DFT results

HSE06 run on Ag2InZn in I4/mmm finished: calculated band gap = 0.00 eV
PBEsol run on AlCo2Cu2 in I4/mmm, (001) facet, 21.3 Å thick film finished: work function = 4.59 eV
PBEsol run on MgHg3STe3 in Pm finished: calculated band gap = 0.00 eV
MACE-MPA-0 (machine-learned potential) run on C7MoNb4Ta2 in R-3m finished: bulk modulus = 347 GPa